## Mo12PtGe3 (space group Pmmm, No. 47)
r2SCAN results
ε″ (interband, 3 eV): 24
ε″ (interband, 5 eV): 12

## C7H7NO6Zn (space group C2/c, No. 15)
r²SCAN+rVV10 results
formation energy: -0.71 eV per atom